Calculated properties

crystal, symmetry, case, theory, remark, result
scandium nitride (ScN), Fm-3m, "cleavage fracture on (110) planes, 4.50 Å × 6.36 Å simulation cell, separated along a stepped cut", PBEsol on rescaled r²SCAN geometries, not checked against measurements, work of cleavage into two relaxed surfaces with the energetically most favourable structure found at the r2SCAN level 4.18 J/m²
ZnO, P63mc, "cleavage on the (0001) plane, wurtzite structure, cut between atomic planes 1.98 Å apart, with Zn outermost on one side and O on the other", r²SCAN+rVV10 on r²SCAN geometries, not checked against measurements; may depend on the slab's thickness, "ideal work of separation to form two surfaces relaxed with (1×1) periodicity 4.27 J/m²; rigid W_sep (both faces together, unrelaxed) 4.81 J/m²"
molybdenum (Mo), Im-3m, "cleavage fracture on a (100) plane decorated with Ta_Mo substitutional defects, Ta areal density 2.52 nm⁻², i.e. 1 per 4 in-plane primitive cells, uncharged cell, interlayer spacing 1.58 Å at the cut", PBEsol on rescaled r²SCAN geometries, not checked against measurements; may be of another magnetic state, ideal work of separation to form two relaxed surfaces 7.16 J/m²
copper (Cu), Fm-3m, "cleavage fracture on a (111) plane decorated with Sn_Cu substitutional defects, Sn areal density 2.01 nm⁻², i.e. 1 per 9 in-plane primitive cells, uncharged cell, interlayer spacing 2.06 Å at the cut", r²SCAN+rVV10 on r²SCAN geometries, not checked against measurements, ideal work of separation to form two relaxed surfaces 3.22 J/m²
Ir₃Ta intermetallic, Pm-3m, "cleavage fracture on (100) planes, AuCu₃-type structure, d = 1.95 Å at the cleavage plane, terminations Ir–Ta and Ir", PBEsol on rescaled r²SCAN geometries, not checked against measurements, "ideal work of separation to form two surfaces relaxed with (1×1) periodicity 7.36 J/m²; rigid W_sep (both faces together, unrelaxed) 7.64 J/m²; ideal cleavage strength (rigid separation, estimated at the opening where the r2SCAN stress peaks) 51.4 GPa"
silicon nitride (Si₃N₄), P6₃/m, "cleavage fracture on (11-21) planes, β-Si3N4-type structure, a corrugated cut whose sides interlock by 0.52 Å, with Si outermost on both sides", r2SCAN, not checked against measurements; a lower structure may be missing; may depend on the slab's thickness, ideal work of separation to form two surfaces relaxed with (1×1) periodicity 5.95 J/m²
iridium (Ir), Fm-3m, "cleavage fracture on a (111) plane decorated with Hf_Ir substitutional defects, Hf areal density 3.91 nm⁻², i.e. 1 per 4 in-plane primitive cells, uncharged cell, interlayer spacing 2.22 Å at the cut", r2SCAN, not checked against measurements, ideal work of separation to form two relaxed surfaces 5.00 J/m²